DFT results

We ran PBEsol on AlCuPt2 (P3m1, #156) (in the Ag2CuAl lattice) and found that its resistivity–mean free path product in the basal plane is 10.11 10⁻¹⁶ Ω m² and its ρλ figure of merit for c-axis transport is 33.10 10⁻¹⁶ Ω m².
When copper (Cu) (Fm-3m, #225) (biaxially strained by +0.8% in the (001) plane) is calculated with PBEsol, the resistivity–mean free path product in the basal plane is 6.520 10⁻¹⁶ Ω m², the ρλ figure of merit for c-axis transport is 6.579 10⁻¹⁶ Ω m², the total energy per atom referenced to zero strain is 0.380 meV/atom and the mean in-plane stress σ_∥ (positive = tensile) is 0.794 GPa.
We ran r2SCAN on IrRu (P-3m1, #164) and found that its resistivity–mean free path product in the basal plane is 4.910 10⁻¹⁶ Ω m² and its ρλ figure of merit for c-axis transport is 5.786 10⁻¹⁶ Ω m².
We ran PBEsol on barium (Ba) (Im-3m, #229) (uniaxial strain ε = -2.4% along [111]) and found that its resistivity–mean free path product in the basal plane is 21.83 10⁻¹⁶ Ω m², its ρλ figure of merit for c-axis transport is 22.13 10⁻¹⁶ Ω m², its total energy per atom referenced to zero strain is 2.703 meV/atom and its uniaxial stress σ (positive in tension) is -0.624 GPa.
When CuMo (P4/mmm, #123) is calculated with WC, the resistivity–mean free path product in the basal plane is 4.738 10⁻¹⁶ Ω m² and the ρλ figure of merit for c-axis transport is 12.09 10⁻¹⁶ Ω m².
We ran PBEsol on rock-salt zirconium nitride (Fm-3m, #225) (biaxially strained by -2% in the (001) plane) and found that its resistivity–mean free path product in the basal plane is 6.305 10⁻¹⁶ Ω m², its ρλ figure of merit for c-axis transport is 6.652 10⁻¹⁶ Ω m², its total energy per atom referenced to zero strain is 20.47 meV/atom and its mean in-plane stress σ_∥ (positive = tensile) is -14.85 GPa.
We ran PBEsol on GaRu2Ti (P4/mmm, #123) (in the TiRu2Al lattice) and found that its resistivity–mean free path product in the basal plane is 11.85 10⁻¹⁶ Ω m² and its ρλ figure of merit for c-axis transport is 7.619 10⁻¹⁶ Ω m².
We ran PBE on RuRh (P-3m1) and found that its resistivity–mean free path product in the basal plane is 4.396 10⁻¹⁶ Ω m² and its ρλ figure of merit for c-axis transport is 6.337 10⁻¹⁶ Ω m².
When rock-salt tantalum carbide (biaxially strained by -0.8% in the (001) plane) is calculated with r2SCAN, the resistivity–mean free path product in the basal plane is 6.870 10⁻¹⁶ Ω m², the ρλ figure of merit for c-axis transport is 6.994 10⁻¹⁶ Ω m², the total energy per atom referenced to zero strain is 3.436 meV/atom and the mean in-plane stress σ_∥ (positive = tensile) is -6.498 GPa.
We ran PBEsol on Y2Si (R-3m, #166) and found that its resistivity–mean free path product in the basal plane is 20.52 10⁻¹⁶ Ω m² and its ρλ figure of merit for c-axis transport is 23.23 10⁻¹⁶ Ω m².
We ran r2SCAN on NiAs-type SnCu (P63/mmc) and found that its resistivity–mean free path product in the basal plane is 8.619 10⁻¹⁶ Ω m² and its ρλ figure of merit for c-axis transport is 10.18 10⁻¹⁶ Ω m².
When hexagonal tungsten mononitride (P-6m2, #187) (in the WC lattice) is calculated with PBE, the resistivity–mean free path product in the basal plane is 5.988 10⁻¹⁶ Ω m² and the ρλ figure of merit for c-axis transport is 4.887 10⁻¹⁶ Ω m².
When fcc niobium dihydride (uniaxial strain ε = -2.4% along [001]) is calculated with PBEsol, the resistivity–mean free path product in the basal plane is 7.621 10⁻¹⁶ Ω m², the ρλ figure of merit for c-axis transport is 9.100 10⁻¹⁶ Ω m², the total energy per atom referenced to zero strain is 2.665 meV/atom and the uniaxial stress σ (positive in tension) is -4.618 GPa.
We ran r2SCAN on rhodium aluminide (RhAl) (P63/mmc, #194) and found that its resistivity–mean free path product in the basal plane is 8.931 10⁻¹⁶ Ω m², its ρλ figure of merit for c-axis transport is 5.716 10⁻¹⁶ Ω m², its Voigt-Reuss-Hill Poisson ratio ν_VRH is 0.328, its longitudinal acoustic velocity (polycrystalline average) is 6.086 km/s, its speed of sound (shear waves, polycrystal) is 3.080 km/s and its θ_D from the mean sound velocity is 427.9 K.
When white tin (tin) (biaxially strained by -0.8% in the (001) plane) is calculated with PBEsol, the resistivity–mean free path product in the basal plane is 7.864 10⁻¹⁶ Ω m², the ρλ figure of merit for c-axis transport is 9.254 10⁻¹⁶ Ω m², the total energy per atom referenced to zero strain is 1.299 meV/atom and the mean in-plane stress σ_∥ (positive = tensile) is -1.056 GPa.
We ran PBEsol on rock-salt niobium carbide (Fm-3m, #225) (uniaxial strain ε = -0.75% along [001]) and found that its resistivity–mean free path product in the basal plane is 7.088 10⁻¹⁶ Ω m², its ρλ figure of merit for c-axis transport is 6.972 10⁻¹⁶ Ω m², its total energy per atom referenced to zero strain is 1.294 meV/atom and its uniaxial stress σ (positive in tension) is -5.247 GPa.
We ran PBE+rVV10L on AlB2-type niobium diboride and found that its resistivity–mean free path product in the basal plane is 6.097 10⁻¹⁶ Ω m² and its ρλ figure of merit for c-axis transport is 5.911 10⁻¹⁶ Ω m².
When tetragonal zirconium dihydride is calculated with PBE, the resistivity–mean free path product in the basal plane is 20.02 10⁻¹⁶ Ω m² and the ρλ figure of merit for c-axis transport is 18.23 10⁻¹⁶ Ω m².
We ran PBEsol on TiTaNbC3 (I4mm) and found that its resistivity–mean free path product in the basal plane is 8.870 10⁻¹⁶ Ω m², its ρλ figure of merit for c-axis transport is 8.515 10⁻¹⁶ Ω m², its Voigt-Reuss-Hill Poisson ratio ν_VRH is 0.214, its longitudinal acoustic velocity (polycrystalline average) is 8.069 km/s, its speed of sound (shear waves, polycrystal) is 4.867 km/s and its θ_D from the mean sound velocity is 728.0 K.
We ran PBEsol on Mo2SbP (P-6m2, #187) (in the Mo2AsP lattice) and found that its resistivity–mean free path product in the basal plane is 12.64 10⁻¹⁶ Ω m² and its ρλ figure of merit for c-axis transport is 7.452 10⁻¹⁶ Ω m².
When ZnPt (P4/mmm, #123) (in the NiZn lattice) is calculated with PBEsol, the resistivity–mean free path product in the basal plane is 11.62 10⁻¹⁶ Ω m² and the ρλ figure of merit for c-axis transport is 6.557 10⁻¹⁶ Ω m².
When AlB2-type TaB2 (P6/mmm) (at 8 GPa) is calculated with r2SCAN, the resistivity–mean free path product in the basal plane is 5.717 10⁻¹⁶ Ω m² and the ρλ figure of merit for c-axis transport is 5.336 10⁻¹⁶ Ω m².
When NbHfCN (P3m1, #156) is calculated with r2SCAN, the resistivity–mean free path product in the basal plane is 42.52 10⁻¹⁶ Ω m², the ρλ figure of merit for c-axis transport is 19.16 10⁻¹⁶ Ω m², the Voigt-Reuss-Hill Poisson ratio ν_VRH is 0.263, the longitudinal acoustic velocity (polycrystalline average) is 6.798 km/s, the speed of sound (shear waves, polycrystal) is 3.856 km/s and the θ_D from the mean sound velocity is 566.3 K.
When HfMoN2 (P-6m2) is calculated with r2SCAN, the resistivity–mean free path product in the basal plane is 10.27 10⁻¹⁶ Ω m² and the ρλ figure of merit for c-axis transport is 15.60 10⁻¹⁶ Ω m².